{"compound": "CdSnGe₂O₆", "space_group": "No. 15", "method": "SG4", "direction-averaged hole mass mh (harmonic mean) [m_e]": 1.636}